First-principles data

1. GeSb2Te4 (R-3m), (10-11) surface, 11.0 Å film: WC (remark: doubtful) density of states within about 0.2 eV of the Fermi level 0.208 states/eV per atom
2. trigonal HgSnSe3 (P3m1, no. 156): PBEsol+D3 density of states within about 0.2 eV of the Fermi level 0.520 states/eV per atom